First-principles data

r²SCAN+rVV10 on r²SCAN geometries gives cleavage through a sheet of B on Al sites in the (10-10) plane of AlN (space group P63mc) (wurtzite, 1.62 B atoms/nm² (1 per 4 primitive surface cells), charge-neutral supercell, cleaved across an interlayer spacing of 1.79 Å, both faces terminated by Al and N) (remark: not checked against measurements; may depend on the slab's thickness) a change in the relaxed work of separation per B atom (its segregation energy from the crystal to the new surface, negative if it embrittles) of -2.37 eV, a relative change in the relaxed work of separation (from the pure crystal's) of -11.7 % and a relaxed work of separation (both faces together) of 4.62 J/m².